Computed values

| formula | space group | case | method | electronic DOS in a window of about ±0.4 eV centered on the Fermi energy [states/eV per atom] |
|---|---|---|---|---|
| WP₂ | Cmc2₁, #36 | point defect Mg(W), sublattice concentration 1/12 | PBEsol | 0.219 |
| K₃ScTa₂O₉ | P-3m1, #164 | neutral point defect V(O) (next to 1 Sc and 1 Ta), 30-atom simulation cell | optB88-vdW | 0.386 |